Computed values

Q: What does ωB97M-V//r2SCAN+rVV10 give for the reaction O-Si(OEt)3* + H2O + H2O → O-Si(OH)(OEt)2* + EtOH + H2O (co-reactant's ligand exchange; following O-H* + Si(OEt)4 → O-Si(OEt)3* + EtOH; the grafted Si is bonded to one O of the surface) on α-cristobalite SiO2(101) with 4.9 single silanols per nm² (1.63 nm² cell) (remark: not checked against measurements)?
A: The adsorption energy of both molecules together, before reaction, negative if bound is -1.14 eV, the energy of reaction between isolated reactants and isolated products is 0.24 eV, the ΔE_rxn from the separated reactants to the separated products, at the most favourable site found is 0.15 eV, the ΔE_rxn from the separated reactants to the adsorbed products, prior to desorption is -0.41 eV and the combined desorption energy of both gas-phase products is 0.65 eV.

Q: What does RPBE//r2SCAN+rVV10 give for the etch step (*N)3Si(NH2) + HF(g) + HF(g) → (*N)3SiF + HF(g) + NH3(g) (HF replacing NH2, with a second HF as the proton's relay) on amorphous Si3N4 with NH2 and NH surface densities of 4.3 and 4.3 nm⁻² (at the Si that starts bonded to N at 1.72, N at 1.75, N at 1.77 and N at 1.77 Å, whose 1.72 Å bond breaks, 1.16 nm² cell) (remark: not checked against measurements; a proton is already shared or passed in the adsorbed state; one patch of a glass that a learned potential made; one site of one small amorphous model; the surface is metastable, as it has a lower form)?
A: The total binding energy of the two coadsorbed reactants relative to the free molecules and surface (negative if bound) is -1.16 eV.

Task: estimate the RPBE//r2SCAN+rVV10 result for the etch step (*Ge)SiH2Cl + HF(g) + H2O(g) → *GeH + H2O(g) + SiH2ClF(g) (HF breaking the last Si-Ge back bond, with H2O as the proton's relay) on hydrogen-terminated germanium (111) with one Ge-H bond per top-layer atom (1.25 nm² cell) (remark: not checked against measurements).
Answer: total binding energy of the two coadsorbed reactants relative to the free molecules and surface (negative if bound) -0.27 eV, E(separated products) − E(separated reactants) -1.12 eV, ΔE (separated reactants → adsorbed products) -0.91 eV and desorption energy E_des of both gas-phase products -0.21 eV